DFT results

unmodified copper (111), ordered monolayer of the thiol C4H10S (R-SH → RS* + ½ H2, R = butyl), 3.64 molecules per square nanometre, with 1 in the computational cell by rev-vdW-DF2 (remark: without the metal adatoms that real thiolates bind) => number of gauche bonds in the tails 0 per cell, mean number of bonds to the surface 3 per molecule, mean bond length from the molecule's S to the surface's Cu 2.48 Å